DFT results

Formula & Case & Method & Remark & Result \\
\hline
reaction AlH(Cp)* → AlH* + (Cp)* on Al/Sc-terminated Al3Sc(111) & - & rev-vdW-DF2 & - & Al-C distance in the transition state (breaking bond) 2.35 Å; magnitude of the transition state's imaginary frequency (rigid slab) 61 cm-1; net Bader charge on the adsorbate in the transition state -0.44 e; zero-point correction to the forward barrier -0.06 eV \\
Si(001) 2×1 surface without co-adsorbates & reaction SnH2* → SnH* + H* (decomposition of an adsorbed fragment; the group's H moves to a surface Si atom that is bonded to its site) bridging neighbouring atoms of two dimers in one row (Si and Si), surface supercell of 2.36 nm² & HSE06-D3(BJ)//r2SCAN+rVV10 & not checked against measurements; a state with two lone dangling bonds may have a lower, spin-polarized form & reaction energy -0.41 eV \\